Si-I, C_i, overall spin moment 0 μB when the defect charge is 0, 1 μB when it is -1 by hybrid DFT (HSE06) => transition level ε(0/−) measured from the VBM 1.02 eV, transition level ε(0/−) measured down from the CBM 0.12 eV [expt.: Si (Fd-3m): defect level above the valence band 1 eV (for C, acceptor (0/-), interstitial), defect level below the conduction band 0.1 eV (for C, acceptor, interstitial carbon (split-interstitial))]